First-principles data

With r2SCAN, we obtain for InSe3 in No. 1 a calculated band gap of 0.97 eV.